First-principles data

Within ωB97M-V//r²SCAN+rVV10, H2 adsorbed on a full inhibitor layer of HCOOH (bound by HCOOH + OH* → CHO2* + H2O; 4.1 per nm²) on amorphous SiO2 with 4.1 OH/nm² (surface cell area 1.45 nm²) (remark: r2SCAN+rVV10 missed its lab check on layers' densities and losses; one patch of a glass that a learned potential made; the slab has a lower form) is found to have an energy of molecular adsorption, with negative values meaning bound of -0.10 eV.